First-principles data

Within r²SCAN, of the electrons alone, at long wavelengths, KNa2B3O6 (P2_1/c) is found to have a refractive index (RI) of 1.528 and a birefringence Δn of 0.104.

Within r²SCAN, LiTiCu4 (F-43m) is found to have a net magnetization of 0.00 Bohr magnetons per atom.

Au2SO4 (C222) was studied in r²SCAN, where its high-frequency dielectric constant ε_∞ (r2SCAN) equals 5.27.

BaPd3Be2 (P6/mmm) was studied in a learned potential, on a structure that the potential relaxed and DFT didn't, where its MLIP-relaxed volume (no DFT relaxation) equals 15.96 A^3/atom, its ΔE_f with both energy and relaxation from an ML potential instead of DFT equals -0.572 eV per atom and its energy relative to competing phases from a machine-learning potential, on a geometry optimized with the potential but not with DFT equals 42 meV per atom.